rev-vdW-DF2 run on SO2 adsorbed on Ru(0001) precovered with 1 ML H in fcc hollows, adsorbed without dissociation, 0.99/nm² (remark: a bond of the surface opens) finished: shortest bond from adsorbate S to surface Ru = 2.32 angstrom